First-principles data

We ran r²SCAN on HSE06 geometries on the Tc_Al defect in AlN (aluminum nitride) (charge -2, spin 2, about Cs symmetry, nucleus: Al with 4 N at 1.87 to 1.90 Å, 5.09 Å from the atom with the most spin, mean of 2 alike) (remark: the isotropic part lacks core polarization) and found that its isotropic ²⁷Al hyperfine coupling a is 4.53 MHz and its axial ²⁷Al hyperfine coupling b (A∥ = a + 2b) is 0.36 MHz.
We ran r²SCAN on HSE06 geometries on H_i–Zr_Al in corundum (alumina) (charge -1, spin 1/2, about C1 symmetry, nucleus: Al with 6 O at 1.82 to 1.98 Å, 3.63 Å from the atom with the most spin) (remark: the isotropic part lacks core polarization) and found that its isotropic ²⁷Al hyperfine coupling a is 19.2 MHz and its axial ²⁷Al hyperfine coupling b (A∥ = a + 2b) is 0.86 MHz.